{"compound": "reaction H2O2* → 2 OH* on Ir(111) precovered with 1.9 hfac per nm²", "system": "1.61 nm² cell, hfac: hexafluoroacetylacetonate", "method": "harmonic transition-state theory on RPBE//rev-vdW-DF2", "remark": "the layer rearranges into a higher form than its reference, and a lower one may exist; the saddle has no imaginary mode on a rigid slab; the saddle is mainly another motion than the bond's breaking", "log10 k_b (s⁻¹ per site, unit coverages) at 300 °C": -5.5}
{"compound": "substrate-free Hf0.5Zr0.5O2 film 6 cation layers thick, cut parallel to the (-111) plane of the monoclinic P21/c crystal", "system": "Hf and Zr in alternate planes, bare, 2 Sc on Hf sites and 1 O vacancy per 44 Å² cell, dopants in the second cation layer", "method": "one-shot HSE06 on r2SCAN+rVV10 orbitals and geometries", "remark": "not checked against measurements; includes a move of the O vacancy to the surface; the k-mesh can miss a band edge", "depth of the valence band maximum below the vacuum level of the face near the dopants [eV]": 6.90, "ionisation energy of the far face [eV]": 7.57, "depth of the conduction band minimum below the vacuum level of the face near the dopants [eV]": 1.76, "far-side electron affinity [eV]": 2.43, "calculated band-gap energy (counting any surface states) [eV]": 5.14}